YSc3O6 [Ia-3, no. 206] by GW (G0W0@r²SCAN) → calculated lowest direct bandgap 6.31 eV, quasi-particle pole strength at the valence band top 0.77, quasiparticle weight at the conduction band minimum 0.80, calculated SOC-corrected band gap 6.25 eV, calculated lowest direct bandgap including spin-orbit interaction 6.30 eV
ordered Cs0.25Rb0.25K0.5H [I4/mmm, no. 139] by DFT-HSE06 → calculated lowest direct bandgap 3.31 eV, calculated SOC-corrected band gap 3.30 eV
CaCu2SiS4 [I-42m, no. 121] by DFT-HSE06 → calculated lowest direct bandgap 3.23 eV, calculated SOC-corrected band gap 3.04 eV
Ba5P2OSe [Cmc21, no. 36] by DFT-HSE06 → calculated lowest direct bandgap 1.25 eV, calculated SOC-corrected band gap 1.23 eV
Ag3(AsF6)Cl2 [C2/m, no. 12] by DFT-HSE06 → calculated lowest direct bandgap 3.32 eV, calculated SOC-corrected band gap 3.25 eV
SrZn(SeO4)2 [R-3, no. 148] by DFT-HSE06 → calculated lowest direct bandgap 5.53 eV, calculated SOC-corrected band gap 5.31 eV
Na2LaHgF8 [P-1, no. 2] by DFT-r2SCAN → calculated lowest direct bandgap 1.14 eV, calculated SOC-corrected band gap 0.80 eV
Ra2PuTiO6 [Fm-3m, no. 225] by DFT-HSE06 → calculated lowest direct bandgap 3.45 eV
Li3Ho2BiSe6 [C2/m, no. 12] by DFT-r2SCAN (remark: 4f levels left out) → calculated lowest direct bandgap 2.87 eV
Sr2CoN2 [I4/mmm, no. 139] by DFT-HSE06 → calculated lowest direct bandgap 2.35 eV
RbCdMnBr5 [C2/c, no. 15] by r²SCAN+U+rVV10 → calculated lowest direct bandgap 3.16 eV
(HBr)2(HI) [Cmc21, no. 36] by r²SCAN+rVV10 → calculated lowest direct bandgap 4.08 eV, calculated SOC-corrected band gap 3.79 eV